DFT-r2SCAN run on Y3ScO6 [#206] finished: bulk modulus = 153 GPa
r2SCAN+rVV10 run on ordered NaSn0.5Ge0.5P [#26] finished: bulk modulus = 40 GPa
DFT-r2SCAN run on Er3Zn4Si4 [#12] finished: bulk modulus = 85 GPa
DFT-r2SCAN run on Ti15Sn4WO40 [#2] finished: bulk modulus = 205 GPa